{"formula": "Cs2LiCrH6", "sg": "P-3m1, #164", "case": "spin-unpolarized", "xc": "LDA", "total energy with respect to the ferromagnetically initialized calculation [meV per Cr atom]": 1608}
{"formula": "In3Al2B2N7", "sg": "I4mm", "case": "at 6 GPa", "xc": "PBEsol", "density of states within about 0.4 eV of the Fermi energy [states/eV per atom]": 0.102}
{"formula": "RhCo7", "sg": "P-6m2, #187", "xc": "BEEF-vdW", "remark": "doubtful: it includes the strain energy of another functional's geometry", "E_form [eV per atom]": 0.0}
{"formula": "LuNi4Ga2Al", "sg": "R-3m, #166", "xc": "r2SCAN", "mean atomic volume [Å^3/atom]": 14}
{"formula": "Au4Ni", "sg": "I4/mmm, #139", "xc": "vdW-DF3-opt1", "calculated VBM–CBM gap [eV]": 0.0}
{"formula": "Ti2GaC", "sg": "R3m, #160", "xc": "r2SCAN", "E_form [eV per atom]": -0.9}
{"formula": "Ta3W3Mo2", "sg": "Immm, #71", "case": "+2.4% strain applied along the [001] axis", "xc": "EAM (force field)", "mean atomic volume [Å^3/atom]": 17}
{"formula": "MnPt4Cd3", "sg": "Pmmm, #47", "case": "constrained to the MnPt4Zn3 lattice", "xc": "PBEsol+DMFT", "maximum PM-phase persistent d-shell moment [Bohr magnetons]": 3.862, "max. d-shell μ_inst [Bohr magnetons]": 3.965}
{"formula": "MgGa2GeO6", "sg": "R3, #146", "xc": "rSCAN", "remark": "doubtful: it includes the strain energy of another functional's geometry", "E_form [eV per atom]": -2.3}
{"formula": "SrLi2Ag", "sg": "Cmcm, #63", "xc": "r2SCAN", "mean atomic volume [Å^3/atom]": 26}
{"formula": "NpNi2Si2", "sg": "I4/mmm, #139", "case": "(110)-plane biaxial strain: +0.75%", "xc": "PBEsol", "mean atomic volume [Å^3/atom]": 14}
{"formula": "titanium(III) nitride", "sg": "P-6m2, #187", "measured": "TiN (Fm-3m): shear modulus 173 GPa (Brillouin scattering), Young's modulus 440 GPa", "xc": "r2SCAN", "density of states within about 0.2 eV of the Fermi energy [states/eV per atom]": 0.441, "⟨vF⟩ [10⁵ m/s]": 2.925, "spin polarization near the Fermi level [%]": 39.39, "G_VRH [GPa]": 171.3, "Hill Young's modulus EH [GPa]": 422.1, "elastic modulus C11 [GPa]": 524.5}
{"formula": "V6CrOsRu4", "sg": "Immm, #71", "xc": "PBEsol", "density of states within about 0.4 eV of the Fermi energy [states/eV per atom]": 1.104}
{"formula": "KGdTe4", "sg": "P4/nbm", "xc": "PBEsol", "maximum spin magnetic moment on a single atom [Bohr magnetons]": 6.760}
{"formula": "LiTlO", "sg": "Pmmn, #59", "xc": "vdW-DF-C09", "calculated VBM–CBM gap [eV]": 0.6}
{"formula": "MoCo3", "sg": "P-6m2", "xc": "PBEsol", "net spin moment [μ_B/atom]": 0.9}
{"formula": "CaMnF6", "sg": "P312", "xc": "r2SCAN", "remark": "doubtful", "average electron effective mass [m0]": 5.11}
{"formula": "SrY3Mg4", "sg": "P4/mmm, #123", "xc": "r2SCAN", "elastic modulus C33 [GPa]": 49.09, "elastic modulus C44 [GPa]": 34.16, "isotropic Poisson ratio (VRH)": 0.257, "aggregate compressional wave velocity VP [km s⁻¹]": 4.533, "transverse wave speed cT in a polycrystalline solid [km s⁻¹]": 2.593, "elastic Debye temperature θD [K]": 277.1}
{"formula": "PdAuIn4", "sg": "P4/mmm, #123", "xc": "r2SCAN", "density of states within about 0.2 eV of the Fermi energy [states/eV per atom]": 0.315}
{"formula": "TaNb3AsP3", "sg": "Cm, #8", "case": "under an applied pressure of 10 GPa", "xc": "r2SCAN", "calculated VBM–CBM gap [eV]": 0.0}
{"formula": "NiPd5Cd2", "sg": "I4/mmm", "xc": "WC", "calculated VBM–CBM gap [eV]": 0.0}
{"formula": "K2CdZnF6", "sg": "Fm-3m", "xc": "PBEsol", "G_VRH [GPa]": 26.35, "Hill Young's modulus EH [GPa]": 70.41, "elastic modulus C11 [GPa]": 130.6, "elastic modulus C12 [GPa]": 42.23, "elastic modulus C44 [GPa]": 18.38}
{"formula": "VMoMnGe", "sg": "F-43m", "xc": "SCAN", "remark": "not the ground state; doubtful", "net spin moment [μ_B/atom]": 0.5}
{"formula": "Zr9Pd11", "sg": "I4/m", "xc": "r2SCAN", "density of states within about 0.4 eV of the Fermi energy [states/eV per atom]": 0.777}